r2SCAN meta-GGA run on hexagonal HgLaMg (space group P6̄2m, #189) finished: formation energy = -0.49 eV per atom
HSE06+D3 run on trigonal CCl₂ScY (space group P3m1, #156) finished: formation energy = -1.79 eV per atom